Computed values

Crystal; Space group; Case; Theory; Remark; Result
ZrBi2O5; Cmc2_1; -; WC; -; calculated E_g 2.51 eV
GaZn2LiS4; I-42m; at 5 GPa; SOGGA; -; "average high-frequency dielectric constant 5.631; long-wavelength index of refraction (isotropic average) 2.373; birefringence (n_e − n_o) 0.025"
AlZnPdRh; P4mm; at 12 GPa; N12; without LO-TO splitting; highest-frequency Γ mode without LO–TO splitting 340 cm^-1
K2Rb3CsAs2; P3m1; -; BEEF-vdW; -; formation energy from the elements -0.30 eV atom⁻¹